Calculated properties

When orthorhombic Ti6CuCo5 (Cmmm, orthorhombic) (+1% equibiaxial strain in (100)) is calculated with PBEsol, the longest distance from Ti to its first shell of neighbours is 2.604 Å and the strain normal to the (100) plane is -1.107 %.
We ran r2SCAN on ZrTiTa2N4 (Pmm2) (+2% biaxial strain in the (001) plane) and found that its longest distance from Ti to its first shell of neighbours is 2.242 Å and its strain normal to the (001) plane is -1.115 %.
When monoclinic MoNbTi2Se8 (Cm, monoclinic) (+1% equibiaxial strain in (100)) is calculated with rVV10, the longest distance from Ti to its first shell of neighbours is 2.650 Å and the strain normal to the (100) plane is -0.703 %.
When brookite TiO2 (Pbca, orthorhombic) is calculated with r2SCAN, the longest distance from Ti to its first shell of neighbours is 2.054 Å.
When Ti4BC (Imma) (at 4 GPa) is calculated with r2SCAN, the longest distance from Ti to its first shell of neighbours is 2.159 Å and the change in volume is -2.907 %.
When monoclinic Cu3CdTi8 (C2/m, monoclinic) (under uniaxial strain of +1.2% in the [001] direction) is calculated with r2SCAN, the longest distance from Ti to its first shell of neighbours is 3.020 Å and the mean transverse strain is -0.471 %.
When TiSnSSe3 (Cm) (+2% biaxial strain in the (100) plane) is calculated with r2SCAN+D3(BJ), the longest distance from Ti to its first shell of neighbours is 2.637 Å and the strain normal to the (100) plane is -2.902 %.
We ran HSE06 on orthorhombic Sn3TiO8 (Immm, orthorhombic) (+1% equibiaxial strain in (001)) and found that its longest distance from Ti to its first shell of neighbours is 2.021 Å and its strain normal to the (001) plane is -0.390 %.
We ran r2SCAN on orthorhombic CoTiSi (Pnma, orthorhombic) (under uniaxial strain of -1% in the [100] direction) and found that its longest distance from Ti to its first shell of neighbours is 3.235 Å and its mean transverse strain is 0.242 %.
We ran r2SCAN on orthorhombic RhCoTiSi (Cmmm, orthorhombic) (+1% equibiaxial strain in (001)) and found that its longest distance from Ti to its first shell of neighbours is 2.864 Å and its strain normal to the (001) plane is -0.623 %.
When inverse spinel TiMg2O4 (Imma, orthorhombic) (-1.5% equibiaxial strain in (001)) is calculated with PBEsol, the longest distance from Ti to its first shell of neighbours is 1.985 Å and the strain normal to the (001) plane is 1.701 %.
When orthorhombic TiBr2I2 (Cmmm, orthorhombic) is calculated with HSE06+D3, the longest distance from Ti to its first shell of neighbours is 2.395 Å.
When monoclinic C2H12F6N6Ti (C2/m, monoclinic) (+1.2% equibiaxial strain in (001)) is calculated with HSE06+D3, the longest distance from Ti to its first shell of neighbours is 1.873 Å and the strain normal to the (001) plane is -1.333 %.
We ran r2SCAN on monoclinic ZrTiO4 (C2/m, monoclinic) (under uniaxial strain of +3% in the [001] direction) and found that its longest distance from Ti to its first shell of neighbours is 2.214 Å and its mean transverse strain is -0.990 %.
We ran PBEsol on CdTiO3 (Pna21) and found that its longest distance from Ti to its first shell of neighbours is 2.073 Å.
We ran r2SCAN on ZrTiPd2Si4 (Pm) (-0.75% biaxial strain in the (001) plane) and found that its longest distance from Ti to its first shell of neighbours is 2.934 Å and its strain normal to the (001) plane is 1.372 %.